Q: What does r²SCAN give for La₂Pt₃CuP₄ (space group P4̄m2)?
A: The interband ε2 (0.5 eV) is 53, the interband ε2 (0.75 eV) is 36, the interband ε2 (1 eV) is 31, the interband ε2 (1.25 eV) is 19, the interband ε2 (1.5 eV) is 16 and the interband ε2 (2 eV) is 12.

Q: What does r²SCAN give for Dy₂NiSn₆ (space group Cmmm)?
A: The interband ε2 (0.5 eV) is 52, the interband ε2 (0.75 eV) is 48, the interband ε2 (1 eV) is 33, the interband ε2 (1.25 eV) is 29, the interband ε2 (1.5 eV) is 31 and the interband ε2 (2 eV) is 23.

Task: estimate the r²SCAN result for dinickel silicide (Ni₂Si) (space group Pmmn).
Answer: interband ε2 (0.5 eV) 48, interband ε2 (0.75 eV) 32, interband ε2 (1 eV) 30, interband ε2 (1.25 eV) 27, interband ε2 (1.5 eV) 26 and interband ε2 (2 eV) 19

Task: estimate the r²SCAN result for CaPt₅Si₂ (space group Immm).
Answer: interband ε2 (3 eV) 12 and interband ε2 (5 eV) 6.2

Q: What does r²SCAN+rVV10 give for Ba₂SrYSe₄ (space group P2/m)?
A: The interband ε2 (3 eV) is 0.15 and the interband ε2 (5 eV) is 5.3.

Task: estimate the r²SCAN result for EuNi₂Si₂N (space group I4/mmm).
Answer: interband ε2 (3 eV) 6.6 and interband ε2 (5 eV) 6.7

Q: What does r²SCAN give for Mg₆AlS₈ (space group Fm3̄m)?
A: The interband ε2 (3 eV) is 0.10 and the interband ε2 (5 eV) is 0.16.

Q: What does r²SCAN give for Rh2TiIn (space group Fm-3m)?
A: The interband ε2 (0.5 eV) is 18, the interband ε2 (0.75 eV) is 29, the interband ε2 (1 eV) is 35, the interband ε2 (1.25 eV) is 7.8, the interband ε2 (1.5 eV) is 12 and the interband ε2 (2 eV) is 18.

Task: estimate the r²SCAN result for SrPt₂GaSi (space group P4/nmm).
Answer: interband ε2 (0.5 eV) 46, interband ε2 (0.75 eV) 53, interband ε2 (1 eV) 45, interband ε2 (1.25 eV) 34, interband ε2 (1.5 eV) 27 and interband ε2 (2 eV) 16

Task: estimate the r²SCAN result for Ti₃Mo₂Zn (space group Cmmm).
Answer: interband ε2 (3 eV) 19 and interband ε2 (5 eV) 10

Task: estimate the r²SCAN result for La₂Rh₂Pd₄B (space group P4/mmm).
Answer: interband ε2 (3 eV) 15 and interband ε2 (5 eV) 12

Q: What does r²SCAN give for Li3Cu2Ge2 (space group R-3m)?
A: The interband ε2 (0.5 eV) is 53, the interband ε2 (0.75 eV) is 38, the interband ε2 (1 eV) is 28, the interband ε2 (1.25 eV) is 18, the interband ε2 (1.5 eV) is 11 and the interband ε2 (2 eV) is 7.4.

Task: estimate the r²SCAN result for VCr₂Mn (space group F4̄3m).
Answer: interband ε2 (0.5 eV) 44, interband ε2 (0.75 eV) 32, interband ε2 (1 eV) 28, interband ε2 (1.25 eV) 24, interband ε2 (1.5 eV) 25 and interband ε2 (2 eV) 27

Task: estimate the r²SCAN result for Pt₅SiAs (space group P4/mmm).
Answer: interband ε2 (0.5 eV) 57, interband ε2 (0.75 eV) 31, interband ε2 (1 eV) 46, interband ε2 (1.25 eV) 42, interband ε2 (1.5 eV) 43 and interband ε2 (2 eV) 36

Q: What does r²SCAN give for Sc12Ni6Te (space group Im-3)?
A: The interband ε2 (3 eV) is 13 and the interband ε2 (5 eV) is 6.7.

Task: estimate the r²SCAN result for Ca₂Cu₃Si (space group R3̄m).
Answer: interband ε2 (3 eV) 5.4 and interband ε2 (5 eV) 5.9